Simulation summary

Compound, Space group, Method, Magnetization M [μB per atom]
KTiVO5, P21/c, r2SCAN+rVV10, 0.00